Calculated properties

GGA-PBEsol predicts that intermetallic ScPt₆Ag [P4/mmm, no. 123] has an atomic volume of 15.4 A^3/atom. HSE predicts that iron aluminum silicide (Fe₄AlSi₃) [P4/mmm, no. 123] ((100)-plane biaxial strain: -2.4%) has a density of electronic states g(E) within roughly 0.2 eV on either side of the Fermi level of 0.132 states/eV per atom. DD-r²SCANH gives CO₈Rb₃V [Cm, no. 8] a calculated smallest direct gap of 6.721 eV. r²SCAN gives intermetallic SrEuPd₄Sn₄ [P4mm, no. 99] a formation enthalpy of -0.76 eV per atom. AK13 predicts that CrGaB2O6 [R-3] (+0.75% uniaxial strain along [0001]) has a magnetic moment per atom of 0.30 μB/atom. PET-OMAD-S (machine-learned potential) predicts that CdK₂SiTe₄ [Fmm2, no. 42] (+2.25% biaxial strain parallel to (010), zero out-of-plane strain) has a strain-induced change in total energy of 4.282 meV/atom and an avg. in-plane stress (+ = tension) of 0.950 GPa. GGA-PBEsol gives potassium rubidium zinc phosphide (K₃RbZnP₂) [R3m, no. 160] a me* of 0.27 m_e. revTPSS gives InTeS [P21/c] an atomic volume of 27.4 A^3/atom.